| compound | space group | case | functional | remark | result |
|---|---|---|---|---|---|
| Na2CdSiO4 | C2221 | - | LAK | doubtful: it includes the strain energy of another functional's geometry | formation energy per atom -2.31 eV per atom |
| TiPO3 | - | 2D slab | GGA-PBEsol | doubtful | net magnetic moment μ 0.19 Bohr magnetons per atom |
| Y2TaNbO8 | C2 | - | GGA-PBEsol | - | harmonic mean of the directional hole effective masses 1.820 m_e |
| Hf2CTe2 | I4/mmm | - | DFT-LDA | - | average volume per atom 24.1 Å³ per atom |
| GaBP2 | R3m | - | GGA-PBE | - | lowest optical phonon frequency at Γ (imaginary shown as negative) 128.6 cm^-1 |
| KScZr2O6 | P4/mmm | - | optB88-vdW | - | formation energy per atom -3.33 eV per atom |
| PbFCl-type BaHBr | - | - | HSE06@PBE | - | computed smallest direct gap 4.224 eV |
| MgZnGe2O4 | Pm | - | GGA-PBE | - | computed band gap 2.17 eV |
| Sn2O3 | P2_1/c | - | r²SCAN | - | crystallographic density Dx 6.741 g/cm^3; mean nearest-neighbour distance 2.083 Å; cell length a 7.409 Å; b lattice parameter 5.412 Å; c lattice constant 7.684 Å; lattice angle β of the conventional cell 114.1 degrees |
| Ga3V3N8 | P-6 | - | GGA-PBEsol | - | formation energy per atom -0.53 eV per atom |
| PbZrO3 | Pm-3m | at 5 GPa | rev-vdW-DF2 | - | electron effective mass 0.27 m_e |
| Sc2Se2Te | R3m | -1.5% biaxial strain in the (0001) plane, other dimensions held | PBE+D3(BJ) | - | E_strained − E_unstrained 4.326 meV per atom; average in-plane normal stress (+ tensile, − compressive) -1.690 GPa |